First-principles data

Calculations on trigonal CeLi2As2 (space group P-3m1, trigonal) with DFT (r2SCAN) yield an electron mass (in the ab plane) of 28 m_e and an electron mass (along c) of 34 m_e.